{"compound": "Re(0001) with a terrace F density of 8.6 per nm²", "system": "etch step *ReF5 + *F → ReF6(g) (the Re is an adatom, and takes F from the terrace), 1.05 nm² slab cell", "method": "r²SCAN+rVV10", "change in zero-point energy from initial state to transition state [eV]": 0.00}